Task: estimate the r²SCAN result for Zn at the Ga position (Zn_Ga) in tetragonal Cu2MnGaSe4 [I-42m, #121] (1 in 4) (remark: doubtful: it includes the strain energy of another functional's geometry).
Answer: substitution energy 0.53 eV

Q: What does r²SCAN give for Ge at the In position (Ge_In) (14-fold site) in tetragonal LaY2In3 [P4/mmm, #123] (1 in 12)?
A: The substitution energy is 0.18 eV.